| compound | system | theory | remark | d_min(Ti–Al), adsorbate Ti to surface Al [Å] | d_min(Cl–Al), adsorbate Cl to surface Al [Å] | r_max(Ti–C), adsorbate-internal bonds [Å] | internal C-C bond length of the adsorbate [Å] | r_max(Ti–Cl), adsorbate-internal bonds [Å] |
|---|---|---|---|---|---|---|---|---|
| TiCpCl3 adsorbed on Al-terminated γ-TiAl(110) precovered with 17.5 Al per nm² | 1.37 nm² of surface per periodic cell | rev-vdW-DF2 | an adsorbed state may be short-lived | 2.81 | 2.26 | 2.42 | 1.42 | 2.57 |